Simulation summary

At the PBEsol level, ZrSi2-type hafnium disilicide shows a logarithmically averaged phonon energy ħω_log of 23.7 meV and a λ⟨ω²⟩ of 201 meV².
According to r²SCAN, BaAgSn3 (I4mm) has a formation enthalpy of -0.4 eV per atom.
At the r²SCAN level, LuInS2 (R-3m) shows an atomic volume of 25 Å^3/atom.
At the r²SCAN level, Ni2ZnAl (Fm-3m) shows a phonon-limited resistivity at 300 K along the most conductive direction (r2SCAN) of 6.19 μΩ·cm, a resistivity anisotropy ρ_max/ρ_min (r2SCAN) of 1, a phonon contribution to the electrical resistivity at 77 K (Ziman formula) of 1.01 μΩ·cm, a r2SCAN phonon-limited TCR at 300 K of 0.36 % per K, a Drude mean free time of electrons at 300 K from the r2SCAN functional of 15.3 fs and a Drude plasma frequency calculated with r2SCAN of 7.19 eV.
According to r²SCAN, SrInSn (P63mc) has a 300 K resistivity of 8-nm-wide square nanowires calculated with the r²SCAN functional of 41.4 μΩ·cm.
At the r2SCAN+rVV10 level, Y2MgCBr4 (R-3m) shows a net magnetic moment μ of 0.0 μ_B/atom.
At the r2SCAN, for the best-conducting or the mean polarisation level, Ca2MgCd2 (I4/mmm) shows an energy of the lowest-lying plasmon mode for the most conducting or the mean polarization of 8.84 eV.
According to r2SCAN+rVV10, CsNaBe2Cl6 (P1) has a ρ of 2.50 g cm⁻³, an energy above the lowest-energy combination of other phases of 24 meV/atom and a cohesive energy per atom of 3.70 eV per atom.
At the r²SCAN level, Ta2CuZn3 (R-3m) shows a formation enthalpy of -0.1 eV per atom.
At the r²SCAN level, MgInF3 (Pm-3m) shows a ρ of 4.82 g cm⁻³, an energy above the lowest-energy combination of other phases of 95 meV/atom and a cohesive energy per atom of 4.30 eV per atom.
According to r²SCAN, ordered Mg0.5Hg0.5S2C2N2 (I-4) has a ρ of 2.66 g cm⁻³ and a cohesive energy per atom of 4.61 eV per atom.
At the r2SCAN+rVV10 level, Ba2(OH)3I (P-62m) shows a net magnetic moment μ of 0.0 μ_B/atom.